DFT results

## a-As2Se3, reaction As-Se + NH3 → As-NH2 + H-Se of one molecule with one As-Se bond, at one 2.46 Å bond picked for a low transition state, with the attacked As bonded to 3 Se, and the leaving Se to 2 As at an angle of 91° to the bond
PBE0-D3(BJ) on r2SCAN+rVV10 geometries results
remark: not checked against measurements; a learned potential made the glass
energy of the molecule beside the bond before it reacts (relative to the free gas and the empty glass): -0.36 eV

## anatase TiO2 supercell of 16 formula units containing 3 substitutional B (Ti site) and 1 interstitial B, lowest arrangement found, stress-free, space group P1, the ideal anatase cell's axes a ≤ b
PBEsol on r2SCAN+rVV10 geometries results
remark: not checked against measurements
mean Born effective charge of Ti along a: 5.80 e
mean Born effective charge of Ti along b: 5.44 e
mean Born effective charge of Ti along c: 5.49 e
mean Born effective charge of B along a: 3.04 e
mean Born effective charge of B along b: 2.48 e
mean Born effective charge of B along c: 2.91 e

## Si2N2O, recoiling N atom, sinoite structure, axes c < b < a, bonded to 3 Si, 200-atom cell at 0 K, kicked along [-0.17 1 -0.64], 54° from pointing at a bonded neighbour, on a line that passes 1.4 Å from the Si atom 1.0 Å ahead
r2SCAN molecular dynamics results
farthest excursion of the struck atom (after a recoil of 11.9 eV): 1.32 Å
farthest excursion of the struck atom (after a recoil of 14.3 eV): 1.61 Å
farthest excursion of the struck atom (after a recoil of 15.7 eV): 2.12 Å
farthest excursion of the struck atom (after a recoil of 17.2 eV): 2.82 Å

## monoclinic zirconium oxide (space group #14), complex formed by a C dopant on an O site and a C dopant on an O site (C_O–C_O), charge -1, spin 1/2, on the O site with 4 Zr at a mean 2.21 Å and the O site with 3 Zr at a mean 2.09 Å, about C1 symmetry, nucleus: Zr with 6 O at 2.11 to 2.21 Å and 1 C at 2.41 Å, 2.95 Å from the atom with the most spin
r2SCAN on HSE06 geometries results
remark: not checked against measurements; this charge is never the stable one
quadrupole coupling eQVzz/h of ⁹¹Zr: -20.6 MHz

## β-Si3N4(0001) with 6.0 NH2/nm² and 6.0 NH/nm², band of the twist of CH2 bonded to C and N (mixed with the rock of CH3 bonded to C; one mode per cell) at the reacting site after the step N-Hf(NH2)(NEtMe)2* + NH3 → N-Hf(NH2)2(NEtMe)* + HNEtMe (earlier: Hf(NEtMe)4 binds at N-H and loses NEtMe as HNEtMe, then NH3 replaces the grafted group's NEtMe with NH2, releasing HNEtMe), 1.5 nm² cell
r2SCAN+rVV10 results
remark: the product may have lower forms
share of the named motion in the band: 74 %

## amorphous HfO2/amorphous SiO2 stack sandwiched between TiN(001) electrodes with 1.7 additional oxygen atoms/nm², Ti atom (bonded to 1 H at 1.76 Å and 6 N at 2.12 to 2.20 Å; bonded to the added H; 4.2 Å into the electrode from the electrode's outer plane against the amorphous HfO2) at interstitial H (3.2 Å into the electrode from the electrode's outer plane against the amorphous HfO2) in a stack
r2SCAN ΔSCF results
remark: atoms' shifts narrowly missed their lab check; one small model of the interface; the stack has a lower, rebuilt form
core-level Ti 2p binding-energy shift (relative to the same atom without the defect): -0.04 eV

## zinc-blende SiGe (space group F-43m), Ag on Si's site, an ordered alloy, charge +1, spin 1, about Cs symmetry
r2SCAN on HSE06 geometries results
net spin on all the Ag atoms: 0.26 electrons
net spin on all the Ge atoms: 1.22 electrons
net spin on all the Si atoms: 0.52 electrons

## amorphous Ga-Zn-O with Ga:Zn = 1:2, Zn atom (neighbours O at 1.97, 2.02 and 2.03 Å; H at 1.62 Å; nearest metal Zn at 2.72 Å; 1.62 Å from the defect) at an O vacancy with one H 2.8 Å away (charge -1; as H on metal; the missing O was bonded to 3 Ga; the metals nearest to the vacant site are Ga at 1.5 Å, Ga at 1.6 Å, Ga at 2.5 Å, Zn at 3.3 Å and Zn at 3.7 Å)
DFT-r2SCAN results
remark: such values missed their lab check; a learned potential made the glass; metals trap two of the electrons, and in HSE06 such forms are almost never as stable as charge +1
quadrupole coupling C_Q of ⁶⁷Zn: 29.4 MHz
field-gradient asymmetry η: 0.60

## otherwise hydrogen-covered germanium (001)-(2×1) surface, reaction NH3(g) → NH2* + H* (dissociative adsorption; NH2 goes to the Ge atom and H to the Sn atom) at the two atoms of one dimer (bare Ge and bare Sn), 2.56 nm² cell
transition-state theory on rev-vdW-DF2//r2SCAN+rVV10 results
remark: r2SCAN+rVV10 missed its lab check on barriers
log10 of the rate of crossing the barrier in s⁻¹ (from the gas at 1 Torr, per free site, 300 °C): -2.7
log10 of the rate of crossing the barrier in s⁻¹ (from the gas at 1 Torr, per free site, 400 °C): -1.9
log10 of the rate of crossing the barrier in s⁻¹ (from the gas at 1 Torr, per free site, 500 °C): -1.3
log10 of the rate constant of crossing the barrier in s⁻¹ (from the adsorbed state, 300 °C): -0.4
log10 of the rate constant of crossing the barrier in s⁻¹ (from the adsorbed state, 400 °C): 1.4
log10 of the rate constant of crossing the barrier in s⁻¹ (from the adsorbed state, 500 °C): 2.8

## reaction of adsorbed Rh(CH2CHCH2)(CO)2 with adsorbed O to give adsorbed Rh(CH2CHCH2)(CO) and adsorbed CO2 on Rh(211) pre-covered with 7.5 O atoms per nm², 1.07 nm² cell
harmonic transition-state theory on r2SCAN+rVV10//rev-vdW-DF2 results
remark: the same calculation in rev-vdW-DF2 missed its lab check on clean surfaces' barriers; the layer rearranges into a higher form than its reference, and a lower one may exist; the barrier may be too low, as DFT didn't follow the whole path; DFT didn't follow the whole path; the slab's lower magnetic state isn't used; may be too fast, as any rise to the separated fragments isn't counted
log10 of the forward rate constant in s⁻¹ (200 °C, per site at unit coverages): -2.1
log10 of the forward rate constant in s⁻¹ (300 °C, per site at unit coverages): 0.5
log10 of the forward rate constant in s⁻¹ (400 °C, per site at unit coverages): 2.4

## the second transition state in the aqueous cleavage of the Ga-Sb bond of GaCl2(H2O)-SbH2 (a cluster model of GaSb) by acid hydrolysis with H3O⁺, 3 further explicit waters, etchant at 1 mol/L, hydrolysis; at this point: Ga-Sb breaks
B3LYP-D4/C-PCM results
remark: the vibrations don't confirm a saddle
Ga-Sb distance (bond to the leaving group): 3.487 Å
magnitude of the imaginary frequency: 26 cm-1

## 4H-carborundum (space group #186), complex formed by a vanadium dopant on a Si site and a Si-on-C antisite, 4H polytype, charge +1, on the C site with 4 Si at 1.89 Å and the Si site with 4 C at 1.88 to 1.89 Å, atom: Si with 3 Si at 2.20 Å and 1 V at 2.29 Å, part of the defect
HSE06 ΔSCF on r2SCAN geometries results
remark: such values missed their lab check; the frozen core may make Si's shifts 10 to 20% too large
core-level Si 2p binding-energy shift (relative to the mean over Si's sites in the perfect crystal): -2.36 eV

## Sc incorporated at one Si lattice site lying 4.2 Å under the mixed Ru/Si termination of CsCl-type RuSi(110)
rev-vdW-DF2 results
remark: this method missed its lab check on pure metals
substitution energy (Sc taken from solid Sc, Si returned to solid Si): -0.86 eV

## O vacancy with one H inside, in amorphous InSbO (cation ratio In:Sb = 5:1), charge -1, with H bonded to In at 1.79 Å, In at 1.89 Å, and 2.44 Å from the nearest O
DFT-r2SCAN results
remark: a learned potential made the glass; this method's wavenumbers just missed their lab check
highest harmonic wavenumber of H: 1707 cm-1
Bader charge of H: -0.45 e

## initially bare Nb(110), after adsorbing 9.8 Br per nm², removal of one surface atom as NbBr3(g), 0.92 nm² cell
r2SCAN+rVV10 results
remark: not checked against measurements; an upper bound
removal energy (at the easiest site found, with any ligands taken from the surface): 4.59 eV

## a shorted capacitor of wurtzite Al0.67Sc0.33N (0001) between Ti-ended TiN(111) electrodes, 8 cation planes thick, ordered alloy with zigzag chains of the rarer cation, rock-salt TiN strained to fit the film, abrupt single-domain model, polarized from bottom to top, with one N vacancy in the layer of cation plane 5 from the bottom, one per 55 Å², neutral cell
r2SCAN+rVV10 results
remark: not checked against measurements; the electrode is strained by up to 5.6%
distance from the emptied site to the nearest Sc (after relaxation): 2.10 Å
distance from the emptied site to the nearest N (after relaxation): 2.95 Å
distance from the emptied site to the nearest Al (after relaxation): 1.91 Å